* titanium tantalum molybdenum sulfide (Ti2TaMoS8) (Imm2), neutral V_S (site 1 of 4), 24-atom supercell, referenced to the pure elements: r2SCAN+D3(BJ) E_form 3.41 eV